Simulation summary

Cs2SeTe2 (Cmc2_1) by DFT-PBEsol (remark: doubtful: the gap is so narrow that the bands may be inverted) => electron effective mass 0.25 m_e
Ta2VFe (Fm-3m), (110) surface, 10.8 Å film by hybrid DFT (HSE06) (remark: doubtful: it includes the strain energy of another functional's geometry) => surface formation energy 2.83 J/m²
HgRb6S4 (P6_3mc) by DFT-PBEsol => calculated largest energy gap near the Fermi level 1.677 eV, calculated E_LUMO − E_HOMO 1.677 eV
In3P2As (P-4m2), substitutional Fe on the In site (site 2 of 3), 1 in 24 by DFT (r2SCAN) => substitution energy E_sub 1.43 eV